Crystal & Symmetry & Method & Formation energy [eV per atom] \\
\hline
B4 V1 Zr1 & Immm & GGA-PBEsol & -0.84 \\
Hg4Se3Te & Cm & optB88-vdW & -0.10 \\